Computed values

BPC2, film, in (110) orientation,, approximately 11 Å in thickness, {112}-oriented with respect to the parent tetragonal axes
functional: HSE06@PBE
ionization energy: 5.18 eV

GeSb2Te4 in R3m, rhombohedral, isolated sheet, number of layers: 1
functional: rev-vdW-DF2
mean distance to the nearest neighbour: 2.981 Å
height between the outermost atoms: 11.14 Å
lattice constant a: 4.237 Å

zeta′-SnAu5, Cu atom occupying an Au lattice site (next to 9 Au and 3 Sn), 20% Cu doping
functional: revTPSS
density of states within about 0.4 eV of the Fermi level: 0.269 states/eV per atom

TaNb3 in Fm-3m
functional: SCAN
density of states within about 0.4 eV of the Fermi level: 1.337 states/eV per atom

ordered In0.8Ga0.2Sb(100) slab in I-4m2, tetragonal, 9.3 Å thick
functional: optB88-vdW
remark: doubtful: it includes the strain energy of another functional's geometry
surface energy: 0.47 J/m2

SrBr2 in Pnma, (100) surface, 11.5 Å film
functional: PBEsol
remark: doubtful: it includes the strain energy of another functional's geometry
surface energy: 0.15 J/m2

GaLiGe(11-20) slab in P63mc, hexagonal, 6.3 Å thick
functional: PBEsol
surface energy: 0.78 J/m2

TaLaBa2O6 in Pm, monoclinic, neutral native Ta interstitial, 30-site supercell
functional: r2SCAN
remark: doubtful
largest spin moment on one atom: 0.217 μB

Al6Ni2TaTi3 in P2/m, monoclinic
functional: PBEsol
theoretical band gap: 0.00 eV

Si4H, sheet, with F for the outermost H
functional: PBEsol
electron affinity: 5.76 eV

rutile TiO2(100) slab in P42/mnm, tetragonal, 9.3 Å thick
functional: PBE
surface energy: 0.58 J/m2
lab value: TiO2 (rutile, P42/mnm): mean surface energy = 2.2 J/m² (calorimetry)

δ′-Ti2N in I41/amd, tetragonal, H atom occupying a N lattice site, 1-in-10 replacement
functional: PBE
substitution energy: 3.68 eV

Fe2P-type Pt2Ge
functional: LDA
density of states within about 0.4 eV of the Fermi level: 0.214 states/eV per atom

β-H2NiO2, isolated sheet, 3 layers thick
functional: rev-vdW-DF2
cleavage energy: 0.55 J/m2

wurtzite GaN(10-10) slab, 5.6 Å thick
functional: LDA
remark: doubtful: it includes the strain energy of another functional's geometry
surface energy: 1.68 J/m2

Sn4SiCGe4 in Imm2, orthorhombic
functional: PBE
remark: doubtful: it includes the strain energy of another functional's geometry
energy of mixing from Si5CGe4 and Sn5CGe4 in the Imm2 structure: 77.05 meV/atom

GeSi3O8 in Cmmm, Nb substituting for Ge, 1 in 4
functional: PBE
substitution energy: -1.15 eV

half-Heusler PdScSb
functional: r2SCAN
theoretical smallest direct gap: 1.252 eV

NiLiO6I(11-20) slab in P312, trigonal, 9.9 Å thick
functional: vdW-DF2
remark: doubtful: it includes the strain energy of another functional's geometry
surface energy: 1.25 J/m2

ordered CdS0.5Se0.5(11-20) slab in P3m1, trigonal, 8.6 Å thick
functional: PET-OMAD-S+D3(BJ) (machine-learned potential)
surface energy: 0.55 J/m2

SnPtS4, sheet
functional: PBEsol
hole mass (harmonic mean over directions): 0.455 m_e

fluorite-type NiSi2(110) slab, 5.8 Å thick
functional: PBE
work function: 4.98 eV
lab value: NiSi2 (Fm-3m): work function = 5.03 eV

GaBSb2 in P3m1, trigonal, neutral Ga vacancy (site 2 of 2), 32-site supercell
functional: PBE
density of states within about 0.4 eV of the Fermi level: 0.158 states/eV per atom

ordered Si1.5Ge0.5C in P3m1, trigonal, As atom occupying a Ge lattice site, 1-in-4 replacement
functional: PBEsol
lattice constant a: 3.297 Å
lattice constant c: 8.854 Å
mean distance from the doped site to its 3 nearest neighbours: 2.070 Å
change in volume per atom: 0.728 %